Calculated properties

Compound, System, Method, d(C–O) [Å], Minimum bond distance r_min(C–C) [Å], Maximum C–C bond length [Å], C(adsorbate)-W(surface) bond distance [Å], Height above the topmost non-hydrogen atom of the adsorbate-free surface [Å]
W(110) (clean surface), "C atom (bonded to O and 2 C, and to W of the surface; one of 2 alike) of intact adsorbed hexafluoroacetylacetone (enol), surface coverage 0.88 nm⁻²", r2SCAN+rVV10, 1.41, 1.47, 1.51, 2.28, 2.1